{"formula": "α-cristobalite SiO2(101) with 4.9 single silanols per nm²", "case": "F atom (bonded to Al; accepting an H bond from O; one of 2 alike) of intact adsorbed AlF3, coverage 0.61 per nm²", "xc": "HSE06 ΔSCF on r²SCAN+rVV10 geometries", "remark": "not checked against measurements", "core-level F 1s binding-energy shift (relative to F bonded to Al in gaseous AlF3) [eV]": -1.64}